First-principles data

Ag2 I6 In1 Y1 in R3 by LDA → formation energy per atom -1.07 eV atom⁻¹
Au1 C2 P1 V4 in P-6m2 by PBEsol → calculated energy band gap 0.00 eV
P2 Se1 Te2 in R-3m by PBEsol+D3 (remark: without LO-TO splitting) → highest phonon wavenumber at q = 0 (without LO–TO splitting) 331 cm⁻¹
S1 Se1 Te2 Zn4 in Cm, -3% uniaxial strain along [010] by HSE06 → calculated direct band gap 1.183 eV, strain energy Es 5.446 meV atom⁻¹, uniaxial stress (+ tensile, − compressive) -2.345 GPa